First-principles data

Compound & Space group & System & Method & Strain perpendicular to the (0001) plane [%] \\
\hline
AuZn$_5$ & P$\bar{6}$2m & under biaxial strain of -0.5% in the (0001) plane & r2SCAN & 0.429 \\